Simulation summary

HSE06 predicts that titanium substituting for aluminum neighboring oxygen substituting for nitrogen in 2H-AlN (charge -1, spin 3/2, about C1 symmetry, nucleus: Ti with 3 N at 2.06 to 2.21 Å and 1 O at 2.16 Å, part of the defect and with the most spin) (remark: transition-metal guests' couplings missed their lab check; much of the isotropic part may be the PAW potential's error; the orbital term is left out, and may be large) has a ⁴⁷Ti hyperfine matrix eigenvalue with the smallest absolute value of 4.26 MHz, a ⁴⁷Ti principal hyperfine coupling constant (intermediate in magnitude) of 8.73 MHz, a largest-magnitude principal value of the ⁴⁷Ti hyperfine tensor of 12.0 MHz and a core-polarization contribution to the ⁴⁷Ti isotropic hyperfine coupling of 32.5 MHz.